crystal & symmetry & case & functional & result \\
\hline
BLiSe$_{2}$ & I$\bar{4}$2d, tetragonal & -0.5% uniaxial strain parallel to [001] & HSE06 & calculated E$_{g}$ (direct) 2.816 eV; harmonic average of the effective mass of holes over crystal directions 0.372 m_0; median energy of optical transitions 7.153 eV; strain energy E$_{s}$ 0.065 meV atom⁻¹; applied uniaxial stress (σ > 0 for tension) -0.190 GPa \\
Fe4Rh & I4/m & - & WC & volume 12.0 Å^3/atom \\